{"formula": "3C-SiC (F-43m) with As on 3.7% of the C sites (1.8×10²¹ cm⁻³)", "case": "periodic array of neutral dopants, at the undoped r2SCAN lattice, site symmetry -43m", "xc": "r2SCAN", "remark": "not checked against measurements", "mean nearest-neighbor distance of As [Å]": 2.175, "displacement of As from the lattice site [Å]": 0.00, "mean nearest-neighbor distance of the replaced atom in the undoped host [Å]": 1.887}